1. intermetallic Cu2Al3 (P-3m1, trigonal), O interstitial, displacing one Cu atom from its lattice site: RPBE (remark: not checked against measurements; a lower pair with a displaced host atom isn't counted) formation energy relative to the most stable O site in the extreme Cu-rich limit, where a native defect has zero formation energy 0.00 eV, formation energy relative to the most stable O site in the extreme Al-rich limit, where a native defect has zero formation energy 0.28 eV, formation energy above that of the most favorable O site, for chemical potentials at the middle of their allowed range 0.12 eV
2. ditantalum silicide (Ta2Si) (I4/mcm, tetragonal), vacant Ta site neighboring an O interstitial: RPBE (remark: not checked against measurements) formation energy relative to the most stable O site in the extreme Ta-rich limit, where a native defect has zero formation energy 3.52 eV, formation energy relative to the most stable O site in the extreme Si-rich limit, where a native defect has zero formation energy 0.76 eV, formation energy above that of the most favorable O site, for chemical potentials at the middle of their allowed range 1.71 eV